DFT results

Crystal & Symmetry & System & measured & Theory & Remark & Result \\
\hline
Sn$_5$Ge$_4$C$_3$ & P3m1 & - & - & SCAN+rVV10 & - & density of states within about 0.4 eV of the Fermi level 0.373 states/eV per atom \\
post-perovskite MgGeO3 & Cmcm & - & MgGeO3 (phase not stated): refractive index 1.741 (at 589 nm, least principal value) & r2SCAN meta-GGA & - & lowest optical phonon at the zone centre (negative if imaginary) 128.0 cm⁻¹; mean electronic relative permittivity 3.648; long-wavelength refractive index (mean over directions) 1.910 \\
PbO$_2$ & Pnnm & - & PbO2 (β, P42/mnm): optical gap 1.7 eV & WC & doubtful: the gap is so narrow that the bands may be crossed or inverted & computed band gap 0.0 eV \\
Cd5SSe3Te & R3m & -1.2% uniaxial strain along [11-20] & - & r2SCAN meta-GGA & - & mean transverse strain 0.416 % \\